Simulation summary

Crystal & Case & Theory & Remark & Ge 3d5/2 binding energy (referenced to the vacuum level of the adsorbate-free surface, calibrated to one measured line) [eV] & E$_{B}$(Ge 3d5/2) − E$_{B}$(substrate Ge 3d5/2) [eV] \\
\hline
unpassivated germanium (100) in the p(2×2) tilted-dimer structure & surface Ge atom (bonded to 3 Ge, and to C of the adsorbate; 0.4 Å below the adsorbate-free surface's top heavy atom; one of 2 alike) beside the adsorbed product of the step InMe2* → InMe* + Me* (earlier: InMe3 dissociates at its bond to Me), areal coverage of 0.78 per square nanometer & PBEsol ΔSCF on r2SCAN+rVV10 geometries & its lab check passed, but had no case like this; a 3p hole stands in for the 3d one; the product may have lower forms & 33.80 & -0.02 \\